Formula  Symmetry  System  Theory  Remark  Result
(110) Al3CoRhIr surface  P4mm, No. 99  film thickness 6.2 Å  r2SCAN+rVV10  -  average DOS within approximately ±0.2 eV of the Fermi level 0.441 states/eV per atom; spin polarization ratio near the Fermi energy -9.84 %; largest local magnetic moment (spin contribution) 1.143 μB
BiCuBa  P6_3/mmc, No. 194  -  optB88-vdW  -  computed ε(lowest unoccupied) − ε(highest occupied) 0.000 eV
SrKBr3  R-3, No. 148  -  r2SCANh  -  computed largest spacing between adjacent energy levels near the Fermi level 5.899 eV; computed ε(lowest unoccupied) − ε(highest occupied) 5.899 eV
ZnBeI4  I222, No. 23  Cu_Zn center, 1 out of 8  HSE06+D3  -  computed largest spacing between adjacent energy levels near the Fermi level 2.928 eV; computed ε(lowest unoccupied) − ε(highest occupied) 1.350 eV; total spin magnetic moment of the cell 1 μB; largest local magnetic moment (spin contribution) 0.430 μB
ThBaK2S4  P2/m, No. 10  -  DD-r2SCANH  -  computed largest spacing between adjacent energy levels near the Fermi level 4.146 eV; computed ε(lowest unoccupied) − ε(highest occupied) 4.146 eV
(11-20) TlAgO2 surface  R-3m, No. 166  film thickness 6.9 Å  PBEsol  doubtful: the gap is so narrow that the bands may be crossed or inverted  computed energy gap 0.07 eV
(110) Zr8C3N2 surface  C2/m, No. 12  film thickness 5.6 Å  PBEsol  -  average DOS within approximately ±0.2 eV of the Fermi level 1.024 states/eV per atom
PtNi3Pd2Si4  Amm2, No. 38  -  r²SCAN  -  average bond length from Pt to its 13 closest atoms 2.713 Å